First-principles data

| compound | space group | case | method | largest shift of a host atom [Å] |
|---|---|---|---|---|
| In3GaAl2N6 | P3m1 | neutral F interstitial, 36-atom cell | PBEsol | 1.104 |
| NbWTe4 (niobium tungsten telluride) | P-6m2 | neutral Nb self-interstitial, 24-atom supercell | rev-vdW-DF2 | 1.780 |